CaGa2P2O7 (space group R32, rhombohedral)
functional: HSE06
theoretical band gap: 4.94 eV

Mg2Hg3STe4 (space group R3m, rhombohedral)
functional: r2SCANh
theoretical band gap: 0.39 eV

CsRbAuBr (space group F-43m), on the lattice of CsRbAuI
functional: LDA
theoretical band gap: 2.94 eV

Hf2Nb2CN (space group Cmmm, orthorhombic), in the Hf2Zr2CN lattice
functional: PBEsol
theoretical band gap: 0.00 eV